According to PBE, the Nb1 O5 Ta1 (100) surface [Pmn2$_{1}$, no. 31] (slab thickness = 9.6 Å) has an E$_{vac}$ − E$_{CBM}$ of 4.10 eV.
At the PBE+D3(BJ) level, a sheet of HfSSe [P3m1] (2 layers) shows an E$_{vac}$ − E$_{CBM}$ of 5.04 eV.
According to r2SCAN, $\mathrm{Sb_{S}}$ in Cs2 Na2 S1 Te1 [P4mm, no. 99] (1 out of 4) (remark: doubtful: it includes the strain energy of another functional's geometry) has a substitutional energy of 2.60 eV.
According to WC, InGa3Al2As2N4 [Cm] has a V/N of 15.1 Å^3/atom.